| formula | system | theory | remark | net charge on the attacked Al by Bader partitioning [e] | QTAIM charge of the leaving O atom [e] | QTAIM charge of the molecule's attacking H atom [e] | Bader effective charge of the H atom that undergoes transfer [e] |
|---|---|---|---|---|---|---|---|
| amorphous Zr2Al2O7 | reaction Al-O + H2 → Al-H + H-O of one molecule with one Al-O bond, at one 2.08 Å bond picked as typical, with the attacked Al bonded to 5 O, and the leaving O to 2 Al and 2 Zr at angles of 91°, 94° and 109° to the bond, at the transition state | r2SCAN+rVV10 | a learned potential made the glass; other bonds change too; a higher saddle may lie on the way | 2.47 | -1.38 | -0.38 | 0.30 |